Computed values

## MgO in Fm-3m, Be migration by the interstitial mechanism, path: the lowest for long-range travel, charge +2
HSE results
remark: not checked against measurements
lowest eigenvalue of the saddle-point elastic dipole tensor relative to the orientation-averaged ground state (positive for lattice expansion): -6.2 eV
intermediate principal component of the activation elastic dipole, saddle point minus orientation-averaged ground state (positive if it expands the crystal): 3.9 eV
ΔP_max, largest principal elastic dipole of the transition state after subtracting the orientation-averaged ground-state dipole (positive for dilatation of the crystal): 17.9 eV

## bcc Ta, niobium–vacancy pair moving on the tantalum sublattice, path: the lowest for long-range travel
GGA-PBEsol results
remark: a rival form or path lies close; this method missed its lab check
lowest eigenvalue of the saddle-point elastic dipole tensor relative to the orientation-averaged ground state (positive for lattice expansion): -3.9 eV
intermediate principal component of the activation elastic dipole, saddle point minus orientation-averaged ground state (positive if it expands the crystal): 2.6 eV
ΔP_max, largest principal elastic dipole of the transition state after subtracting the orientation-averaged ground-state dipole (positive for dilatation of the crystal): 3.3 eV